{"formula": "chromium monogermanide (CrGe)", "case": "(10-10) slab, about 12 Å thick, with tin in place of the outermost germanium", "xc": "DFT (r2SCAN)", "remark": "doubtful", "work function [eV]": 4.3}
{"formula": "EuIn4 intermetallic", "case": "(110) slab, about 9 Å thick, with thallium in place of the outermost indium", "xc": "DFT-PBEsol", "work function [eV]": 3.6}
{"formula": "Ta5Se2", "sg": "I4/mmm", "case": "sheet, 2 layers", "xc": "rev-vdW-DF2", "work function [eV]": 4.1}
{"formula": "TiRh2", "case": "(010) film, about 12 Å thick, with Hf for the outermost Ti", "xc": "DFT (r2SCAN)", "work function [eV]": 4.7}
{"formula": "ordered In0.5Al0.5As0.5Sb0.5", "sg": "Pmmn, #59", "case": "(100) facet, slab thickness = 17.5 Å", "xc": "hybrid DFT (HSE06)", "work function [eV]": 4.1}
{"formula": "barium rhodium germanide (BaRh2Ge2)", "sg": "I4/mmm, #139", "case": "(101) facet, slab thickness = 7.9 Å", "xc": "DFT (r2SCAN)", "work function [eV]": 3.9}
{"formula": "θ-tantalum mononitride", "case": "(11-20) facet, slab thickness = 8.8 Å", "xc": "DFT-PBEsol", "work function [eV]": 4.5, "measured": "TaN (phase not stated): work function 4.3 eV (film, approximate, gate metal)"}
{"formula": "Zr2Nb", "sg": "P4/nmm", "case": "(001) surface, 11.3 Å film", "xc": "optPBE-vdW", "work function [eV]": 3.5}
{"formula": "Mg5Rh6Cu intermetallic", "sg": "Immm, #71", "case": "(001) facet, slab thickness = 6.5 Å", "xc": "HSE12", "work function [eV]": 4.5}
{"formula": "hafnium nickel carbide (Hf2NiC)", "sg": "Cmcm, #63", "case": "(001) facet, slab thickness = 6.7 Å", "xc": "vdW-DF3-opt2", "work function [eV]": 3.9}
{"formula": "TiTa2", "sg": "I4/mmm", "case": "(110) surface, 7.0 Å film", "xc": "vdW-DF-C09", "work function [eV]": 4.4}
{"formula": "MgIrZn2 intermetallic", "sg": "I4/mmm, #139", "case": "(100) facet, slab thickness = 7.6 Å", "xc": "r2SCAN+SOC", "work function [eV]": 4.2}
{"formula": "KPbBi", "sg": "P63mc", "case": "(11-20) surface, 9.3 Å film", "xc": "BEEF-vdW", "remark": "doubtful", "work function [eV]": 2.6}
{"formula": "FePt2", "sg": "I4/mmm", "case": "(101) surface, 13.2 Å film", "xc": "rVV10", "work function [eV]": 5.2}
{"formula": "Hf8C2N3", "sg": "C2/m, #12", "case": "(110) facet, slab thickness = 11.0 Å", "xc": "r2SCAN+SOC", "work function [eV]": 3.1}
{"formula": "calcium indium oxide (Ca3InO)", "sg": "P6_3/mmc, #194", "case": "(11-20) facet, slab thickness = 6.8 Å", "xc": "DFT-PBEsol", "work function [eV]": 3.2}